In₃GaP₄ (R-3m, No. 166), at p = 6 GPa
functional: r²SCAN
volume strain ε_V: -5.798 %

MoW₂Se₃Te₃ (P3m1, No. 156), at p = 1 GPa
functional: r²SCAN+rVV10
volume strain ε_V: -2.420 %

MnNiZn₆ (I4/mmm, No. 139), at p = 3 GPa
functional: r²SCAN
volume strain ε_V: -2.438 %

Pb2SnSTe2 (I4/mmm), at 3 GPa
functional: HSE06
volume strain ε_V: -5.732 %

Pb₄SnSe₂Te₃ (R3m, No. 160), at p = 1 GPa
functional: HSE06
volume strain ε_V: -2.046 %

PtFe₆Ni₇ (P4/mmm, No. 123), at p = 1.5 GPa
functional: r²SCAN
volume strain ε_V: -0.730 %

MgCd₂Hg₂S₅ (R3m, No. 160), at p = 6 GPa
functional: r²SCAN
volume strain ε_V: -7.997 %

Pr₂Zr₂O₅S₂ (I4/mmm, No. 139), at p = 5 GPa
functional: GGA-PBEsol
volume strain ε_V: -3.579 %

Pd₉AgBi₂ (P4/mmm, No. 123), at p = 2 GPa
functional: r²SCAN
volume strain ε_V: -1.299 %

Sc₆S₂Se₂Te₅ (C2/m, No. 12), at p = 1.5 GPa
functional: HSE06+D3
volume strain ε_V: -5.209 %

Bi₂SbGaS₆ (R3m, No. 160), at p = 3 GPa
functional: r²SCAN+D3(BJ)
volume strain ε_V: -6.486 %

Mn₃Ge (P6₃/mmc, No. 194), at p = 12 GPa
functional: GGA-PBEsol
volume strain ε_V: -4.960 %